tetragonal Pt8Fe (I4/mmm) was studied in r²SCAN, where its net magnetic moment equals 0.7 μB/atom. Within r2SCAN+rVV10, monoclinic ordered ZnSiAs1.5P0.5 (C2) is found to have a net magnetic moment of 0.0 μB/atom.